Simulation summary

[r²SCAN+SOC] Sn2PoS6 (space group P-31m): valence-band spin splitting = 0.00 meV, valence-band spin-splitting constant = 0.00 eV Å, CB spin splitting = 0.00 meV, spin-splitting coefficient α_CB = 0.00 eV Å
[r²SCAN+SOC] C22H28N2O2S2 (space group C2): valence-band spin splitting = 0.00 meV, CB spin splitting = 0.00 meV
[r²SCAN+SOC] K4Y3ScO8 (space group R-3m): valence-band spin splitting = 0.00 meV, valence-band spin-splitting constant = 0.00 eV Å, CB spin splitting = 0.00 meV, spin-splitting coefficient α_CB = 0.00 eV Å
[r²SCAN+SOC] MgAl6O10 (space group Cm): valence-band spin splitting = 0.00 meV, CB spin splitting = 0.00 meV